## orthorhombic YAgSe<sub>2</sub> in P2<sub>1</sub>2<sub>1</sub>2<sub>1</sub>, native Y interstitial (Y<sub>i</sub>)
r2SCAN with HSE06 band edges results
remark: further charges may be stable; From another starting structure this defect rearranged the whole cell, so a lower form exists, its energies are upper limits, and its levels may be wrong
zero phonon line (hole capture at charge +2): 1.39 eV
relaxation energy (hole capture at charge +2): 0.20 eV
emission peak if radiative (hole capture at charge +2): 1.19 eV
emission width at 300 K (hole capture at charge +2): 0.24 eV

## orthorhombic VO(AsO<sub>4</sub>) (vanadyl arsenate) in Pnma, (001)-oriented surface, outermost layer 2 O (out of VO<sub>2</sub>), subsurface V (out of VO<sub>2</sub>), O, As, 4 O, As, O, VO<sub>2</sub> and VO<sub>2</sub>
r²SCAN results
filled surface states above valence top: 0.23 eV
tensile surface stress averaged over directions: 0.8 N/m

## scheelite-type yttrium orthovanadate in I4<sub>1</sub>/a, N substitutional on O (N<sub>O</sub>), Δμ at the growth limit of lowest defect ΔH<sub>f</sub>
r2SCAN with HSE06 band edges results
remark: further charges may be stable
formation energy with Fermi level in mid gap: 2.82 eV

## monoclinic TiGe<sub>2</sub>O<sub>6</sub> in C2/c, F substitutional on O (F<sub>O</sub>), 8f position, fractional coordinates 0.13, 0.48, 0.94, synthesis conditions most favouring the defect
r2SCAN with HSE06 band edges results
remark: further charges may be stable
formation energy with Fermi level at valence band top (charge +1): -2.88 eV

## monoclinic lanthanum dititanate, native Ti interstitial (Ti<sub>i</sub>)
HSE06 results
emission width at 300 K (hole capture at charge +3): 0.72 eV

## rhombohedral VTeS in R-3m
r2SCAN+rVV10 results
exfoliation energy: 21.4 meV/Å²
exfoliation energy: 74 meV/atom
layer states at Fermi level: 0.29 per eV per atom
layer band overlap: 0.68 eV
layer step in vacuum level: 0.84 eV

## monoclinic Nd(IO<sub>3</sub>)<sub>3</sub> (neodymium iodate) in P2<sub>1</sub>/c, native O interstitial (O<sub>i</sub>)
DD-RSH-CAM results
remark: 4f levels left out
transition level above valence band (+2/0): 2.24 eV
transition level below conduction band (+2/0): 4.07 eV
transition level above valence band (0/-2): 3.33 eV
transition level below conduction band (0/-2): 2.97 eV

## β-Ga2O3 in C2/m, Be on Ga's site next to C on O's site
PBE0 results
binding energy (positive if they attract) (Be_Ga(-1) + C_O(+4) → Be_Ga–C_O(+3)): 2.31 eV
binding energy (positive if they attract) (Be_Ga(-1) + C_O(0) → Be_Ga–C_O(-1)): -0.77 eV
binding energy (positive if they attract) (Be_Ga(-1) + C_O(-1) → Be_Ga–C_O(-2)): -1.23 eV

## monoclinic K<sub>2</sub>Be(SeO<sub>4</sub>)<sub>2</sub>·2H<sub>2</sub>O(100) in P2<sub>1</sub>/c, outermost layer O, subsurface O and H
r²SCAN results
outer atoms move out from slab middle (O): 0.06 Å

## monoclinic RbInS<sub>2</sub>(111) in C2/c, outermost layer In, subsurface 2 Rb
r2SCAN+rVV10 results
surface energy: 0.46 J/m2

## vacancy-ordered double perovskite cesium tellurium iodide, native I interstitial (I<sub>i</sub>)
r2SCAN+rVV10 with HSE06 band edges results
unpaired electrons (charge +1): 0.00
unpaired electrons (charge 0): 1
unpaired electrons (charge -1): 0.00

## orthorhombic MgSe<sub>2</sub>O<sub>5</sub> (magnesium diselenite) in Pbcn, C substitutional on O (C<sub>O</sub>), 4c site (0, 0.43, 0.25), most favorable growth conditions for this defect
r2SCAN with HSE06 band edges results
remark: further charges may be stable
formation energy with Fermi level at valence band top (charge +2): 3.05 eV
formation energy with Fermi level at valence band top (charge +1): 4.29 eV
formation energy with Fermi level at valence band top (charge 0): 6.56 eV
formation energy with Fermi level at valence band top (charge -1): 9.21 eV
formation energy with Fermi level at valence band top (charge -2): 11.62 eV

## monoclinic Ca<sub>2</sub>PtRhO<sub>6</sub>(101) in C2/m, outermost layer 2 O, subsurface O, from the bulk band edges
r²SCAN results
ionization energy: 5.59 eV

## monoclinic LiGaCl<sub>4</sub> (lithium tetrachlorogallate) in P2<sub>1</sub>/c, (001)-oriented surface, outermost layer 2 Cl, subsurface Li, from the bulk band edges
HSE06 results
ionization energy: 8.84 eV

## tetragonal Ba<sub>4</sub>Hf<sub>3</sub>O<sub>10</sub> in I4/mmm, Al substitutional on Hf (Al<sub>Hf</sub>), Wyckoff position 4e at (0, 0, 0.14)
r2SCAN with HSE06 band edges results
transition level above valence band (0/-1): 1.16 eV
transition level below conduction band (0/-1): 4.03 eV

## low-pressure magnesium boron nitride, Si substitutional on B (Si<sub>B</sub>), Δμ at the growth limit of lowest defect ΔH<sub>f</sub>
r2SCAN with HSE06 band edges results
formation energy with Fermi level in mid gap: 3.28 eV

## triclinic Ba<sub>3</sub>Si<sub>2</sub>B<sub>6</sub>O<sub>16</sub> in P-1, F substitutional on O (F<sub>O</sub>), Wyckoff position 2i (0.2, 0.32, 0.99), at the chemical potential limit that most favours the defect
r2SCAN with HSE06 band edges results
formation energy with Fermi level in mid gap: 0.73 eV

## Ba3(BO3)P in P63/mmc, O on P's site
DD-RSH-CAM results
transition level above valence band (+1/0): 1.65 eV
transition level below conduction band (+1/0): 1.23 eV
transition level above valence band (0/-1): 2.29 eV
transition level below conduction band (0/-1): 0.59 eV

## SrLaAuTe2S in Cmcm, (100) surface, ending in SrLaAuTe2S over SrLaAuTe2S, from the bulk band edges
HSE06 results
electron affinity: 3.15 eV

## monoclinic Cu<sub>2</sub>ZnSiSe<sub>3</sub>S(001) in Cm, outermost layer a half-occupied layer of Cu, subsurface SeS, from the bulk band edges
HSE06 results
electron affinity: 3.52 eV

## beta-silicon nitride, vacant N site neighboring a Si antisite on the N site (Va<sub>N</sub>–Si<sub>N</sub>)
PBE0 results
remark: Si_N–v_N(-4) may not be converged; at or just beyond a band edge in HSE06
transition level above valence band (-3/-4): 6.23 eV
transition level below conduction band (-3/-4): 0.30 eV

## hexagonal W<sub>2</sub>MoSe<sub>6</sub> in P-6m2, Nb substitutional on Mo (Nb<sub>Mo</sub>), Δμ at the growth limit of lowest defect ΔH<sub>f</sub>
r2SCAN+rVV10 with HSE06 band edges results
formation energy with Fermi level in mid gap: -0.31 eV

## MnP-type nickel monosilicide(100) in Pnma, outermost layer Si, subsurface 2 Ni
r²SCAN results
work function: 4.92 eV
experimental value: NiSi (Pnma): work function = 4.82 eV

## rhombohedral Zn<sub>2</sub>SiO<sub>4</sub> (zinc silicate) in R-3, (21-31)-oriented surface, outermost layer Zn, subsurface Zn and 3 O, from the bulk band edges
r²SCAN results
ionization energy: 7.31 eV

## monoclinic Ga<sub>7</sub>BN<sub>8</sub> in Cm, self-trapped electron polaron
r²SCAN results
remark: no self-trapped carrier was found
trapping energy: 0.00 eV

## wittichenite (BiCu<sub>3</sub>S<sub>3</sub>), (011)-oriented surface, outermost layer S, subsurface Cu and S
r²SCAN results
tensile surface stress averaged over directions: -0.1 N/m

## monoclinic NiPt<sub>3</sub>Si<sub>4</sub> in P2<sub>1</sub>/m, isolated Sb solute atom
r²SCAN results
remark: it replaces Si
heat of solution at saturation: 1.21 eV
change of volume: 9.7 Å³ per solute atom

## YOF in Pnma, interstitial Y
r2SCAN with HSE06 band edges results
transition level above valence band (0/-1): 5.93 eV
transition level below conduction band (0/-1): 0.72 eV

## orthorhombic CaV<sub>4</sub>O<sub>10</sub>(011) in Aem2, outermost layer 5 O, subsurface 2 V and, on the other side, outermost layer 3 O, subsurface 2 O
r²SCAN results
mean surface energy: 0.78 J/m²
mean tensile surface stress averaged over directions: 1.2 N/m

## monoclinic Mn<sub>2</sub>Sn<sub>3</sub>O<sub>8</sub>(100) in C2/m, outermost layer Mn, subsurface 2 O, from the bulk band edges
HSE06 results
ionization energy: 5.69 eV

## tetragonal Ta<sub>5</sub>Te<sub>2</sub>(001) in I4/mmm, outermost layer Te, subsurface Ta
r2SCAN+rVV10 results
cleavage energy: 33.1 meV/Å²
tensile surface stress averaged over directions: -0.2 N/m

## Zn3BeSe4 in P-43m, Be vacancy
r2SCAN with HSE06 band edges results
zero phonon line (electron capture at charge -1): 1.96 eV
relaxation energy (electron capture at charge -1): 0.41 eV
mean phonon energy (electron capture at charge -1): 22 meV
lower bound on the Huang Rhys factor (electron capture at charge -1): 18.9
classical barrier to nonradiative capture (electron capture at charge -1): 1.46 eV
emission peak if radiative (electron capture at charge -1): 1.55 eV